PBEsol ΔSCF on r2SCAN+rVV10 geometries predicts that a surface Al atom (bonded to 4 O, and to O of the adsorbate; 1.6 Å below the adsorbate-free surface's top heavy atom) beside intact adsorbed MeOH on hydroxylated (0001) surface of α-Al2O3 with OH coverages of 5.1 nm⁻² (terminal) and 5.1 nm⁻² (bridging) (adsorbed at a surface density of 0.73 × 10¹⁴ per cm²) (remark: its calibration, in a metal, may not carry over; a bond of the surface opens) has a core-level Al 2p3/2 binding energy (from the vacuum level of the adsorbate-free surface, calibrated to one measured line) of 80.20 eV.

RPBE ΔSCF on r2SCAN+rVV10 geometries gives a surface Al atom (bonded to 9 Al, and to Si of the adsorbate; 0.1 Å above the adsorbate-free surface's top heavy atom; one of 2 alike) beside the adsorbed product of the step SiH3* → SiH2* + H* (earlier: SiH4 dissociates at its bond to H) on bare Al(111) (coverage 0.91 per nm²) (remark: its lab check passed, but had no case like this; the product may have lower forms) a core-level Al 2p3/2 binding energy (from the Fermi level, calibrated to one measured line) of 72.57 eV and a core-level Al 2p3/2 binding-energy shift (relative to the substrate's own line) of -0.07 eV.

HSE06 ΔSCF on r2SCAN+rVV10 geometries predicts that a surface Al atom (bonded to H and 3 N; 0.1 Å below the adsorbate-free surface's top heavy atom) beside intact adsorbed SiH2I2 on bare AlN(10-10) (coverage 1.08 per nm²) (remark: its lab check passed, but had no case like this; its calibration, in a metal, may not carry over; at best metastable, as a reacted form is lower) has a core-level Al 2p3/2 binding energy (from the vacuum level of the adsorbate-free surface, calibrated to one measured line) of 78.47 eV.